Formula & Symmetry & Theory & Total magnetic moment per atom [μB/atom] \\
\hline
rhombohedral PbNiC₂O₆ & R3̄m & LAK & 0.2 \\